Computed values

Q: What does PBEsol give for a two-dimensional (2D) nanosheet of HfSe₃TeZr (space group #6) (2 layers)?
A: The calculated Eg is 0.00 eV.

Q: What does HSE06 give for AlCd₂GaIn₂O₈ (space group #160)?
A: The calculated Eg is 2.44 eV.